Simulation summary

* Pb3Si3N8 (#174): MACE-MPA-0+D3(BJ) (machine-learned potential) heat of formation -0.07 eV atom⁻¹
* Hf3Ge3N8 (#44): DFT-PBE (remark: doubtful: it includes the strain energy of another functional's geometry) heat of formation -0.59 eV atom⁻¹
* Ge3Si7 (R3m): DFT-PBEsol heat of formation 0.01 eV atom⁻¹
* K3YV2O8 (P-3m1): PBE+U heat of formation -2.74 eV atom⁻¹
* ordered W0.5Mo0.5S0.5Se1.5 (#156): r2SCAN+rVV10 (remark: doubtful: it includes the strain energy of another functional's geometry) heat of formation -0.74 eV atom⁻¹
* InGa3Sb2P6 (P-4m2): PET-OMAD-S (machine-learned potential) heat of formation 0.02 eV atom⁻¹
* Sr3Ir2S7 (C2/m): DFT-PBEsol heat of formation -1.05 eV atom⁻¹
* zeta′-Ag2Ga: DFT-PBEsol heat of formation -0.09 eV atom⁻¹
* ZrSnSe4, isolated sheet: DFT-PBEsol heat of formation -0.77 eV atom⁻¹
* KYHf2O6 (#123): DFT-PBE (remark: doubtful: it includes the strain energy of another functional's geometry) heat of formation -3.10 eV atom⁻¹
* ZnGeO2 (#129): vdW-DF-cx (remark: doubtful: it includes the strain energy of another functional's geometry) heat of formation -1.13 eV atom⁻¹
* LiCoRhF6 (#102): PBE+U heat of formation -2.36 eV atom⁻¹